Computed values

Within DFT (r2SCAN), HfZr$_{3}$O$_{8}$ (hafnium zirconium oxide) (space group P-42m, No. 111) is found to have a computed direct band gap of 4.810 eV.

In$_{2}$AlN$_{3}$ (indium aluminum nitride) (space group P-3m1, No. 164) (at 2 GPa) was studied in DFT (LDA), where its computed direct band gap equals 1.523 eV.